Computed values

clean InN(10-10), neutral Y atom on In's site, 1.61 nm² cell | HSE06-D3(BJ)//r2SCAN+rVV10 (remark: r2SCAN+rVV10 missed its lab check) | E_seg (layer 6 → top layer), negative if favorable: -0.24 eV | segregation energy from the sixth atomic layer to the second atomic layer, negative if favourable: -0.06 eV | total-energy difference E_3rd layer − E_6th layer: 0.05 eV | ΔE_seg (L6 → L4), <0 favourable: 0.01 eV
bare AlSb(110) surface, neutral P atom on Sb's site, 1.61 nm² cell | HSE06-D3(BJ)//r2SCAN+rVV10 (remark: r2SCAN+rVV10 missed its lab check) | E_seg (layer 6 → top layer), negative if favorable: 0.10 eV | segregation energy from the sixth atomic layer to the second atomic layer, negative if favourable: -0.11 eV | total-energy difference E_3rd layer − E_6th layer: 0.06 eV | ΔE_seg (L6 → L4), <0 favourable: -0.01 eV
bare GaSb(110) surface, neutral Ge atom on Ga's site, 1.58 nm² cell | RPBE//r2SCAN+rVV10 (remark: r2SCAN+rVV10 missed its lab check) | E_seg (layer 6 → top layer), negative if favorable: -0.45 eV | segregation energy from the sixth atomic layer to the second atomic layer, negative if favourable: -0.09 eV | total-energy difference E_3rd layer − E_6th layer: -0.11 eV | ΔE_seg (L6 → L4), <0 favourable: -0.02 eV
bare InAs(110) surface, neutral B atom on In's site, 1.57 nm² cell | ωB97M-V//r2SCAN+rVV10 (remark: r2SCAN+rVV10 missed its lab check) | E_seg (layer 6 → top layer), negative if favorable: -0.36 eV | segregation energy from the sixth atomic layer to the second atomic layer, negative if favourable: -0.27 eV | total-energy difference E_3rd layer − E_6th layer: -0.09 eV | ΔE_seg (L6 → L4), <0 favourable: -0.05 eV